compound	symmetry	case	functional	surface energy [J/m²]
Ta2MoN5	Cmcm	(110) surface	r²SCAN+rVV10	1.3
Zr4ZnSr23O32	Cm, monoclinic	(0 1 0) surface plane	DFT (r2SCAN)	1.3